PtBe<sub>7</sub>Sn<sub>8</sub>As<sub>16</sub> [I-4] / r2SCANh / formation enthalpy: -0.22 eV atom⁻¹
Zr<sub>2</sub>Ga<sub>3</sub> [Fdd2] / r2SCAN+rVV10 / calculated density: 7.32 g/cm^3 / energy relative to the most stable decomposition products: -3 meV/atom / crystal binding energy relative to isolated atoms: 4.92 eV atom⁻¹ / electronic DOS g(E<sub>F</sub>): 0.46 per eV per atom
Co14Ni [P42/mnm], no spin / r2SCAN / calculated density: 9.60 g/cm^3 / crystal binding energy relative to isolated atoms: 4.06 eV atom⁻¹ / electronic DOS g(E<sub>F</sub>): 2.964 per eV per atom
Zr<sub>5</sub>Al [Cmmm], (010) facet / r2SCAN / r2SCAN E<sub>ads</sub>(H<sub>2</sub>, molecular): -0.54 eV
Sr<sub>15</sub>MgNb<sub>8</sub>O<sub>24</sub>N<sub>8</sub> [Cm] / r2SCAN / net spin moment: 0.00 μB per atom
IrB [P-6m2] / r2SCAN / calculated density: 15.67 g/cm^3 / energy relative to the most stable decomposition products: 44 meV/atom / crystal binding energy relative to isolated atoms: 6.84 eV atom⁻¹ / electronic DOS g(E<sub>F</sub>): 0.41 per eV per atom
NdGaTe<sub>2</sub> [Cmcm] / r2SCAN+rVV10 / shear modulus: 25 GPa / Young's modulus (Y): 65 GPa
V<sub>4</sub>Fe<sub>5</sub>Zn [P4/mmm] / r2SCAN / calculated density: 7.25 g/cm^3 / energy relative to the most stable decomposition products: 89 meV/atom / crystal binding energy relative to isolated atoms: 4.38 eV atom⁻¹ / electronic DOS g(E<sub>F</sub>): 0.84 per eV per atom